Calculated properties

1. non-crystalline HfO2 with 6.7 surface OH groups per square nanometer, reaction O-H* + Ru(EtCp)2 → O-Ru(EtCp)* + EtCpH (Ru(EtCp)2 = bis(ethylcyclopentadienyl)ruthenium) at a full inhibitor layer of ethanol (bound by EtOH + OH* → C2H5O* + H2O; 5.9 per nm²), 1.19 nm² surface unit cell, gas-phase pressure of 10 Pa: transition-state theory on ωB97M-V//r²SCAN+rVV10 (remark: not checked against measurements; from a constrained structure, not a true saddle; one patch of a glass that a learned potential made; the final products' energy is unknown; with estimated vibrations) lg(r_net / s⁻¹) per site, competing pathways excluded, T = 150 °C -75.3, lg(r_net / s⁻¹) per site, competing pathways excluded, T = 250 °C -61.2, lg(r_net / s⁻¹) per site, competing pathways excluded, T = 350 °C -51.7
2. amorphous Si3N4 with surface densities of 4.3 NH2 and 4.3 NH per nm², reaction Ru(dmbd)(CO)3 → RuC9H10O3(NH2)* (in which the surface's Si-N bond parts, with what it took from the surface in brackets; Ru(dmbd)(CO)3 = tricarbonyl(2,3-dimethylbutadiene)ruthenium) at a full inhibitor layer of acetylacetone (enol) (bound by Hacac + NH2* → C5H7O2* + NH3; 3.4 per nm²), 1.16 nm² surface unit cell, gas-phase pressure of 10 Pa: transition-state theory on r²SCAN+rVV10 (remark: not checked against measurements; from a constrained structure, not a true saddle; its edge-sharing tetrahedra may be unusually reactive; one patch of a glass that a learned potential made; other bonds change too; the final products' energy is unknown; the slab has a lower form; with estimated vibrations) lg(r_net / s⁻¹) per site, competing pathways excluded, T = 150 °C -44.2, lg(r_net / s⁻¹) per site, competing pathways excluded, T = 250 °C -36.4, lg(r_net / s⁻¹) per site, competing pathways excluded, T = 350 °C -31.1
3. non-crystalline SiO2 with 4.1 surface OH groups per square nanometer, reaction phenol → OPh* + H* (by O-H scission, opening one of the surface's Si-O bonds), 1.45 nm² surface unit cell, gas-phase pressure of 10 Pa: transition-state theory on rev-vdW-DF2//r²SCAN+rVV10 (remark: this method missed its lab check on sticking probabilities; a lower path may exist; one patch of a glass that a learned potential made; the adsorbed and transition states count from slightly different forms of the surface; the product can fall back, so it assumes a further step that takes 1 s; the slab has a lower form; with estimated vibrations) lg(r_net / s⁻¹) per site, competing pathways excluded, T = 150 °C -6.3, lg(r_net / s⁻¹) per site, competing pathways excluded, T = 250 °C -6.8, lg(r_net / s⁻¹) per site, competing pathways excluded, T = 350 °C -7.9, lg(r_net / s⁻¹) per site, competing pathways excluded, T = 450 °C -8.7
4. clean (0001) facet of Ru, reaction RuCp2 → C10H9Ru* + H* (by C-H scission; RuCp2 = bis(cyclopentadienyl)ruthenium) at a full inhibitor layer of trimethoxy(propyl)silane (bound by Si(nPr)(OMe)3 → SiC6H15O3* + ½ H2; 1.9 per nm²), less one molecule per cell,, 1.57 nm² surface unit cell, gas-phase pressure of 10 Pa: transition-state theory on r²SCAN+rVV10 (remark: not checked against measurements; from a constrained structure, not a true saddle; the top may be a constrained point on the way into the layer; with estimated vibrations) lg(r_net / s⁻¹) per site, competing pathways excluded, T = 150 °C 4.1, lg(r_net / s⁻¹) per site, competing pathways excluded, T = 250 °C 3.6, lg(r_net / s⁻¹) per site, competing pathways excluded, T = 350 °C 3.1